Simulation summary

| compound | case | method | remark | ¹⁷O QCC (C_Q) [MHz] | quadrupolar asymmetry parameter η_Q |
|---|---|---|---|---|---|
| amorphous Ga-Zn oxide (Ga:Zn = 1:5) | O atom (bonded to 1 Ga and 3 Zn; 2.59 Å from the defect) at an O vacancy (charge +2; the missing O was bonded to 1 Ga and 2 Zn; nearest metals Zn at 2.0 Å, Zn at 2.7 Å, Ga at 2.7 Å, Zn at 2.8 Å and Zn at 3.0 Å) | r2SCAN meta-GGA | such values missed their lab check; a learned potential made the glass; includes a lasting rearrangement of the glass | 3.24 | 0.72 |